| crystal | case | method | remark | result |
|---|---|---|---|---|
| Nd-doped polar orthorhombic ZrO2 (Pca2₁) with Nd on 6.25% of cation sites and charge-compensating vacancies on 1.56% of O sites | film orientation (001), biaxial strain +2%, alloy model: one Zr30Nd2O63 SQS, domain state: single, tensor axes: 1 = long axis, 3 = P direction from the fluorite reference | DFT (LDA) | not checked against measurements | C11 290 GPa; C22 348 GPa; C33 322 GPa; C23 111 GPa; C13 95 GPa; C12 101 GPa |
| wurtzite Ga0.75Sc0.25N with Al on 16.7% of the cation sites | stress-free, one quasi-random Ga28Sc12Al8N48 cell, single domain | hybrid DFT (HSE06) | not checked against measurements | C11 313 GPa; C12 141 GPa; C13 120 GPa; C33 268 GPa; C44 89 GPa |
| Pca2₁ Hf0.5Zr0.5O2 with La on 6.25% and Ta on 6.25% of the cation sites | fully relaxed, one Hf14Zr14La2Ta2O64 special quasirandom structure (SQS), single-domain, x_1 along the long axis and x_3 along P, with P referenced to fluorite | DFT (PBEsol) | not checked against measurements | C11 346 GPa; C22 374 GPa; C33 356 GPa; C23 129 GPa; C13 111 GPa; C12 142 GPa |
| polar orthorhombic (Pca21) HfO2 with uncompensated vacancies on 3.12% of the O sites | (111) film at -2% biaxial strain, Hf32O62 cell, single domain, axis 1 the long one and 3 along the polarization as counted from fluorite | DFT (PBEsol) | not checked against measurements | C11 428 GPa; C22 396 GPa; C33 355 GPa; C23 134 GPa; C13 136 GPa; C12 181 GPa |
| polar orthorhombic (Pca21) HfO2 with Ce on 12.5% of the cation sites, with the dopants filling adjacent cation planes in turn, normal to the polar phase's a axis | stress-free, Hf28Ce4O64 cell, single domain, axis 1 the long one and 3 along the polarization as counted from fluorite | DFT (LDA) | not checked against measurements | C11 393 GPa; C22 393 GPa; C33 365 GPa; C23 134 GPa; C13 130 GPa; C12 169 GPa |
| polar orthorhombic (Pca21) ZrO2 with Ge on 6.25% of the cation sites | (111) film at -2% biaxial strain, one quasi-random Zr30Ge2O64 cell, single domain, axis 1 the long one and 3 along the polarization as counted from fluorite | DFT (r2SCAN) | not checked against measurements | C11 332 GPa; C22 381 GPa; C33 388 GPa; C23 134 GPa; C13 112 GPa; C12 139 GPa |
| Cd-doped polar orthorhombic HfO2 (Pca2₁) with Cd on 9.38% of cation sites and charge-compensating vacancies on 4.69% of O sites | fully relaxed, one Hf29Cd3O61 special quasirandom structure (SQS), single-domain, x_1 along the long axis and x_3 along P, with P referenced to fluorite | DFT (r2SCAN) | not checked against measurements | C11 329 GPa; C22 362 GPa; C33 368 GPa; C23 129 GPa; C13 118 GPa; C12 148 GPa |
| wurtzite-structure Al0.67Sc0.33N with 33.3% of its cation sites occupied by Ga | σ = 0, monodomain, single SQS configuration, Sc16Al16Ga16N48 | DFT (r2SCAN) | not checked against measurements | C11 298 GPa; C12 143 GPa; C13 126 GPa; C33 228 GPa; C44 89 GPa |
| wurtzite-structure GaN with 41.7% of its cation sites occupied by La | σ = 0, monodomain, single SQS configuration, Ga28La20N48 | hybrid DFT (HSE06) | not checked against measurements | C11 145 GPa; C12 89 GPa; C13 92 GPa; C33 178 GPa; C44 37 GPa |
| wurtzite-structure AlN with 50% of its cation sites occupied by Sc | film orientation (0001), +2% biaxial strain, single quasi-random Al24Sc24N48 supercell, mono-domain | r2SCAN+rVV10 | not checked against measurements | C11 278 GPa; C12 167 GPa; C13 140 GPa; C33 98 GPa; C44 139 GPa |
| wurtzite AlN co-doped with Be on 2.08% of cation sites and O on 2.08% of anion sites | σ = 0, monodomain, single SQS configuration, Al47BeN47O | DFT (LDA) | not checked against measurements | C11 388 GPa; C12 140 GPa; C13 111 GPa; C33 368 GPa; C44 114 GPa |
| Pca2₁ ZrO2 with In on 6.25% and Nb on 6.25% of the cation sites | fully relaxed, one Zr28In2Nb2O64 special quasirandom structure (SQS), single-domain, x_1 along the long axis and x_3 along P, with P referenced to fluorite | hybrid DFT (HSE06) | not checked against measurements | C11 309 GPa; C22 390 GPa; C33 384 GPa; C23 127 GPa; C13 85 GPa; C12 119 GPa |
| B-doped polar orthorhombic ZrO2 (Pca2₁) with B on 12.5% of cation sites and charge-compensating vacancies on 3.12% of O sites | fully relaxed, one Zr28B4O62 special quasirandom structure (SQS), single-domain, x_1 along the long axis and x_3 along P, with P referenced to fluorite | DFT (LDA) | not checked against measurements; the polar phase is strongly distorted | C11 313 GPa; C22 302 GPa; C33 349 GPa; C23 105 GPa; C13 111 GPa; C12 107 GPa |
| Y- and F-doped o-HfO2 (Pca2₁), Y on 6.25% of cation sites and F on 3.12% of anion sites | fully relaxed, one Hf30Y2O62F2 special quasirandom structure (SQS), single-domain, x_1 along the long axis and x_3 along P, with P referenced to fluorite | hybrid DFT (HSE06) | not checked against measurements | C11 363 GPa; C22 408 GPa; C33 402 GPa; C23 131 GPa; C13 103 GPa; C12 139 GPa |
| wurtzite-structure Al0.67Sc0.33N with 4.17% of its cation sites occupied by La | σ = 0, monodomain, single SQS configuration, Al30Sc16La2N48 | hybrid DFT (HSE06) | not checked against measurements | C11 289 GPa; C12 143 GPa; C13 127 GPa; C33 205 GPa; C44 95 GPa |
| wurtzite polymorph of Zn0.67Mg0.33O with Se substituting for 2.08 of every 100 anions | σ = 0, monodomain, single SQS configuration, Zn32Mg16O47Se | DFT (PBEsol) | not checked against measurements | C11 193 GPa; C12 112 GPa; C13 100 GPa; C33 184 GPa; C44 40 GPa |
| polar orthorhombic (Pca21) ZrO2 with Ti on 6.25% of the cation sites | (111) film at -1% biaxial strain, one quasi-random Zr30Ti2O64 cell, single domain, axis 1 the long one and 3 along the polarization as counted from fluorite | r2SCAN+rVV10 | not checked against measurements | C11 378 GPa; C22 384 GPa; C33 367 GPa; C23 122 GPa; C13 107 GPa; C12 147 GPa |
| polar orthorhombic (Pca21) HfO2 with Zr on 75% of the cation sites | stress-free, one quasi-random Zr24Hf8O64 cell, single domain, axis 1 the long one and 3 along the polarization as counted from fluorite | DFT (LDA) | not checked against measurements | C11 412 GPa; C22 401 GPa; C33 381 GPa; C23 135 GPa; C13 131 GPa; C12 169 GPa |
| Eu-doped polar orthorhombic HfO2 (Pca2₁) with Eu on 12.5% of cation sites and charge-compensating vacancies on 3.12% of O sites | fully relaxed, one Hf28Eu4O62 special quasirandom structure (SQS), single-domain, x_1 along the long axis and x_3 along P, with P referenced to fluorite | hybrid DFT (HSE06) | not checked against measurements | C11 314 GPa; C22 379 GPa; C33 382 GPa; C23 129 GPa; C13 100 GPa; C12 132 GPa |
| Dy-doped polar orthorhombic ZrO2 (Pca2₁) with Dy on 6.25% of cation sites and charge-compensating vacancies on 1.56% of O sites | fully relaxed, one Zr30Dy2O63 special quasirandom structure (SQS), single-domain, x_1 along the long axis and x_3 along P, with P referenced to fluorite | DFT (LDA) | not checked against measurements | C11 380 GPa; C22 380 GPa; C33 368 GPa; C23 132 GPa; C13 130 GPa; C12 163 GPa |
| wurtzite-structure Al0.75Sc0.25N with 2.08% of its cation sites occupied by Gd | σ = 0, monodomain, single SQS configuration, Al35Sc12GdN48 | DFT (r2SCAN) | not checked against measurements | C11 321 GPa; C12 143 GPa; C13 126 GPa; C33 249 GPa; C44 101 GPa |
| wurtzite-structure Al0.67Sc0.33N with 8.33% of its cation sites occupied by B | film orientation (0001), +2% biaxial strain, single quasi-random Al28Sc16B4N48 supercell, mono-domain | DFT (LDA) | not checked against measurements | C11 289 GPa; C12 149 GPa; C13 132 GPa; C33 141 GPa; C44 115 GPa |
| lanthanum- and gadolinium-doped Pca2_1 Hf0.5Zr0.5O2 with the two dopants on 3.12% and 3.12% of the cation sites respectively and 1.56% of the O sites vacant for charge compensation | fully relaxed, one Hf15Zr15LaGdO63 special quasirandom structure (SQS), single-domain, x_1 along the long axis and x_3 along P, with P referenced to fluorite | DFT (r2SCAN) | not checked against measurements | C11 351 GPa; C22 369 GPa; C33 370 GPa; C23 120 GPa; C13 105 GPa; C12 135 GPa |
| wz-AlN:Mg,Zr with 12.5% Mg and 12.5% Zr as percentages of all cation sites | σ = 0, monodomain, single SQS configuration, Al36Mg6Zr6N48 | r2SCAN+rVV10 | not checked against measurements | C11 330 GPa; C12 144 GPa; C13 121 GPa; C33 248 GPa; C44 105 GPa |